| compound | symmetry | system | experimental value | functional | remark | result |
|---|---|---|---|---|---|---|
| Dy2Pd2Pb | P4/mbm, #127 | - | - | r2SCAN | - | energy of formation -0.93 eV per atom |
| Zr6NbN8 | P63/mmc, #194 | - | - | r2SCAN | the magnetic order is undecided | largest atomic moment 0.09 μB; magnetisation 0.05 T; size of the spin polarisation at Fermi level 26 %; lead of parallel spins over the best other order 3 meV per magnetic atom |
| GeSe2 | P21/c, #14 | - | - | HSE06, on the structure from r2SCAN+rVV10 | - | electronic permittivity in HSE06 6.01 |
| Ba3ZrS5 | P4/mmm, #123 | - | - | r2SCAN | - | electronic permittivity by r2SCAN 5.88 |
| Mg4P6N12Te | I-43m | - | - | r2SCAN | - | mean linear thermal expansion at 300 K in the full quasi-harmonic approximation by r2SCAN 2.6 10⁻⁶/K; share of the positive part of the expansion at 300 K that modes with a negative Grüneisen parameter cancel, by r2SCAN 12 % |
| β-MnS | F-43m | - | MnS (alabandite, Fm-3m): bulk modulus = 72 GPa (powder, isothermal, static compression) | r2SCAN | - | bulk modulus 60 GPa |
| V2O5 | Pnma, #62 | - | V2O5 (Pmmn): thermal conductivity = 4.4 W/(m K) (298 K) | r2SCAN+rVV10 | - | lattice thermal conductivity along a at 300 K by the Boltzmann equation in r2SCAN 2.71 W/(m K); lattice thermal conductivity along b at 300 K by the Boltzmann equation in r2SCAN 7.51 W/(m K); lattice thermal conductivity along c at 300 K by the Boltzmann equation in r2SCAN 1.60 W/(m K); free path beyond which half of the heat is carried at 300 K by the Boltzmann equation in r2SCAN 8.6 nm; mean lattice thermal conductivity with one isotope of each element at 300 K by the Boltzmann equation in r2SCAN 3.95 W/(m K); share of the heat-carrying phonons' scattering that is by four-phonon collisions at 300 K by the Boltzmann equation in r2SCAN 18.9 % |
| Tl2Ti2O7 | C2/m, #12 | - | - | r2SCAN | - | volume 14.6 Å³ per atom |
| L12 Fe3Pd | - | - | - | r2SCAN | - | energy of formation 0.02 eV per atom |
| VF2 | Pmn21, #31 | - | - | r2SCAN+U | - | energy of formation -2.97 eV per atom |
| PdPtSe2 | R3m, #160 | - | - | rev-vdW-DF2 | - | net moment 0.00 μB per atom |
| LiGeS | P-3m1, #164 | - | - | r2SCAN | - | bulk modulus 43 GPa |
| HgBr2 | Fd-3m, #227 | - | HgBr2 (Cmc21): band gap = 3.5 eV | HSE06 | - | computed band gap 2.79 eV |
| Sc2PdGa8 | P4/mmm, #123 | - | - | r2SCAN | - | shear modulus 38 GPa; Young's modulus 101 GPa |
| Ti2CuAl5 | P4/mmm, #123 | spin-orbit: if heavy | - | r2SCAN | - | phonon-limited resistivity at 300 K along the best direction in r2SCAN, with any correction for spin-orbit coupling 7.62 μΩ cm; ratio of the highest to the lowest resistivity by direction in r2SCAN, with any correction for spin-orbit coupling 1.33; phonon-limited resistivity at 77 K by Ziman's formula in r2SCAN, with any correction for spin-orbit coupling 0.74 μΩ cm; rise of the phonon-limited resistivity with temperature at 300 K in r2SCAN, with any correction for spin-orbit coupling 0.411 % per K; Drude lifetime of the electrons at 300 K in r2SCAN, with any correction for spin-orbit coupling 25.0 fs; plasma energy in r2SCAN, with any correction for spin-orbit coupling 4.63 eV |
| CsSb2O6 | Fd-3m, #227 | (100)-oriented surface | - | r2SCAN+rVV10 | - | surface energy 0.79 J/m² |
| Ga7GeAs3S4 | R3m, #160 | - | - | r2SCAN+rVV10 | - | bulk modulus 64 GPa |
| PtSiS3 | C2/m, #12 | - | - | r2SCAN+rVV10 | - | bulk modulus 30 GPa |
| LaTa7O19 | P-6c2, #188 | - | - | r2SCAN | - | shear modulus 36 GPa; Young's modulus 103 GPa |
| TiV2Si | Ama2, #40 | - | - | r2SCAN | - | net moment 0.00 μB per atom |
| ZnMo2O4 | Imma, #74 | - | - | r2SCAN+U | - | computed least direct gap 2.10 eV |
| NbGe2 | Fddd, #70 | - | NbGe2 (hexagonal, P6222): formation enthalpy = -87.1 kJ/mol (298 K, derived from disproportionation temperature and thermodynamic data) | r2SCAN | - | energy of formation -0.30 eV per atom |
| ReCoSi3 | Pbcn, #60 | - | - | r2SCAN | - | shear modulus 130 GPa; Young's modulus 323 GPa |
| Sc4HfP5 | P63/mmc, #194 | - | - | r2SCAN | - | volume 18.6 Å³ per atom |
| ordered Hf0.5Ti0.5S3 | Pm, #6 | temperature: 300 | - | r2SCAN+rVV10 | - | lattice thermal conductivity in its best direction at 300 K by the Boltzmann equation in r2SCAN 14.51 W/(m K); mean lattice thermal conductivity with one isotope of each element at 300 K by the Boltzmann equation in r2SCAN 8.01 W/(m K); share of the heat-carrying phonons' scattering that is by four-phonon collisions at 300 K by the Boltzmann equation in r2SCAN 11.0 %; free path beyond which half of the heat is carried at 300 K by the Boltzmann equation in r2SCAN 50.7 nm; lattice thermal conductivity along a at 300 K by the Boltzmann equation in r2SCAN 7.85 W/(m K); lattice thermal conductivity along b at 300 K by the Boltzmann equation in r2SCAN 14.51 W/(m K) |
| MgNb2O6 | Pbcn | - | - | r2SCAN | - | net moment 0.00 μB per atom |
| Au2InGaTe4 | I-4, #82 | - | - | r2SCAN | - | lattice thermal conductivity along a at 300 K by the Boltzmann equation in r2SCAN 2.90 W/(m K); lattice thermal conductivity along b at 300 K by the Boltzmann equation in r2SCAN 2.90 W/(m K); lattice thermal conductivity along c at 300 K by the Boltzmann equation in r2SCAN 0.90 W/(m K); free path beyond which half of the heat is carried at 300 K by the Boltzmann equation in r2SCAN 47.2 nm; mean lattice thermal conductivity with one isotope of each element at 300 K by the Boltzmann equation in r2SCAN 2.24 W/(m K); share of the heat-carrying phonons' scattering that is by four-phonon collisions at 300 K by the Boltzmann equation in r2SCAN 18.0 % |
| InSiSe3 | C2/m | - | - | r2SCAN+rVV10 | - | shear modulus 18 GPa; Young's modulus 46 GPa |
| Cu2HgSiTe3Se | Cm, #8 | - | - | r2SCAN+rVV10 | - | lattice thermal conductivity along a at 300 K by the Boltzmann equation in r2SCAN 1.84 W/(m K); lattice thermal conductivity along b at 300 K by the Boltzmann equation in r2SCAN 1.79 W/(m K); lattice thermal conductivity along c at 300 K by the Boltzmann equation in r2SCAN 1.62 W/(m K); free path beyond which half of the heat is carried at 300 K by the Boltzmann equation in r2SCAN 52.3 nm; mean lattice thermal conductivity with one isotope of each element at 300 K by the Boltzmann equation in r2SCAN 1.72 W/(m K); share of the heat-carrying phonons' scattering that is by four-phonon collisions at 300 K by the Boltzmann equation in r2SCAN 21.7 % |
| Ti4VMo3C8 | R-3m, #166 | - | - | PBEsol | - | net moment 0.00 μB per atom |
| ZrO(SeO3) | P212121, #19 | - | - | HSE06 | - | computed least direct gap 5.49 eV |
| BiHgSe | P-3m1 | (01-13) surface | - | r2SCAN+rVV10 | perhaps lowered by a distortion | surface energy 0.32 J/m² |